Al2 Cu3 (space group R$\bar{3}$m, #166) by r²SCAN+rVV10 → cell volume per atom 13.0 Å^3/atom
CuGaF4 (space group P-43m), at 4 GPa by PBEsol → cell volume per atom 13.6 Å^3/atom
PdIn (space group Pm-3m) by HSE06 → cell volume per atom 17.5 Å^3/atom
Al1 W7 (space group P4/mmm, #123) by LDA → cell volume per atom 15.3 Å^3/atom